DFT results

Task: estimate the r²SCAN+rVV10 result for trigonal Hg3Te2Se (P3_1, trigonal).
Answer: magnetic moment 0.00 μB per atom

Q: What does r²SCAN+rVV10 give for rhombohedral Cs3Cu3Sb2 (cesium copper antimonide) (R-3m, rhombohedral)?
A: The magnetic moment is 0.00 μB per atom.

Task: estimate the GGA-PBE result for monoclinic LiVO3 (lithium vanadium oxide) (C2/c, monoclinic).
Answer: magnetic moment 0.00 μB per atom

Task: estimate the r²SCAN result for tetragonal ordered RbMg0.5Hg0.5F3 (P4/mmm, tetragonal).
Answer: magnetic moment 0.00 μB per atom